According to PBEsol, Zn substituting for Al in Al2Te3 [I41md] (1 in 12) has a calculated largest spacing between adjacent energy levels near the Fermi level of 1.192 eV and a calculated HOMO-LUMO gap of 0.000 eV. As measured, undoped Al2Te3 (phase not stated) has a band gap of 2.5 eV.
According to HSE06, a neutral vacancy on the aluminum sublattice in orthorhombic AlBP₂ [Pmn2₁] (32-atom simulation cell) has a calculated largest spacing between adjacent energy levels near the Fermi level of 0.658 eV, a calculated HOMO-LUMO gap of 0.658 eV, a total spin magnetic moment of the cell of 1 Bohr magnetons and a maximum site-projected spin moment of 0.293 Bohr magnetons.
According to r²SCAN, Ge substituting for N in LiBeN [P21/c] (1 in 16) (remark: doubtful) has a calculated largest spacing between adjacent energy levels near the Fermi level of 1.294 eV.
At the HSE06 level, oxygen replacing nitrogen in tetragonal InGaAl₂N₄ [P4̄2c] (1-in-16 replacement) shows a calculated largest spacing between adjacent energy levels near the Fermi level of 2.791 eV and a calculated HOMO-LUMO gap of 0.000 eV.
At the HSE06 level, neutral thallium on the potassium site in orthorhombic K₂TlCl₃ [Immm] (30-atom simulation cell) shows a calculated largest spacing between adjacent energy levels near the Fermi level of 4.730 eV and a calculated HOMO-LUMO gap of 4.730 eV.
At the HSEsol level, vanadium replacing tin in thoreaulite (Ta₂SnO₆) (1-in-4 replacement) shows a calculated largest spacing between adjacent energy levels near the Fermi level of 2.280 eV, a calculated HOMO-LUMO gap of 2.280 eV, a total spin magnetic moment of the cell of 3 Bohr magnetons and a maximum site-projected spin moment of 2.252 Bohr magnetons.
At the HSE06 level, neutral indium on the nickel site in cubic LiZrNiIn [F4̄3m] (32-atom simulation cell) (remark: doubtful) shows a calculated largest spacing between adjacent energy levels near the Fermi level of 0.600 eV, a total spin magnetic moment of the cell of 0.250 Bohr magnetons and a maximum site-projected spin moment of 0.020 Bohr magnetons.
At the DD-RSH-CAM level, sulfur replacing tellurium (site 1 of 2) in monoclinic Cd₂Zn₂SeTe₃ [C2] (1-in-12 replacement) shows a calculated largest spacing between adjacent energy levels near the Fermi level of 1.938 eV and a calculated HOMO-LUMO gap of 1.938 eV.